Calculated properties

Calculations on Cu4Mg7La3 (C2/m) with r²SCAN yield a C46 of 2.5 GPa.
With r²SCAN, we obtain for Ti2InB2 (Cmmm) a bare Drude plasma energy of 3.64 eV, a smallest eigenvalue of the unscreened plasma frequency tensor of 2.83 eV, a lowest-energy plasmon of 17.99 eV, a solar-weighted absorptance of an optically thick sample of 48 %, a luminous transmittance T_lum for a 10 nm thin film of 26 % and a width of the hyperbolic frequency range of 0.00 eV.